Computed values

N vacancy near the interface of SiO$_{2}$ on polar GaN surfaces, 5.9 Å into the GaN from interface 2, the N face, (000-1), of GaN against SiO2, at a site bonded to 4 Ga by HSE06 (remark: one site in one model; a metastable level; this method missed its lab check) → vertical transition level relative to the valence band maximum of GaN, q = +2 → +1 1.39 eV, E$_{relax}$ after vertical transition (+2 → +1) 0.93 eV, vertical transition level relative to the valence band maximum of GaN, q = +1 → +2 -0.30 eV, E$_{relax}$ after vertical transition (+1 → +2) 0.75 eV, ΔQ (+2/+1) 3.8 amu^½ Å
Ga-site vacancy close to the Al$_{2}$SiO$_{5}$/GaN(0001) interface, 4.1 Å into the GaN from interface 2, the N face, (000-1), of GaN against Al2SiO5, at a site bonded to 4 N by HSE06 (remark: one site in one model; this method missed its lab check) → vertical transition level relative to the valence band maximum of GaN, q = 0 → -1 2.07 eV, E$_{relax}$ after vertical transition (0 → -1) 0.55 eV, vertical transition level relative to the valence band maximum of GaN, q = -1 → 0 0.98 eV, E$_{relax}$ after vertical transition (-1 → 0) 0.55 eV, ΔQ (0/-1) 1.8 amu^½ Å
an Al vacancy near the interface of pseudomorphic Al0.25Ga0.75N on GaN(0001), 1.6 Å into the Al0.25Ga0.75N from interface 1, the Ga face, (0001), of GaN against Al0.25Ga0.75N, at a site bonded to 4 N by HSE06 (remark: one site in one model; a metastable level; the defect moves or rebonds away from this site; this method missed its lab check; includes rebonding) → vertical transition level relative to the valence band maximum of GaN, q = +3 → +2 2.10 eV, E$_{relax}$ after vertical transition (+3 → +2) 1.14 eV, vertical transition level relative to the valence band maximum of GaN, q = +2 → +3 -0.24 eV, E$_{relax}$ after vertical transition (+2 → +3) 1.20 eV, ΔQ (+3/+2) 10.2 amu^½ Å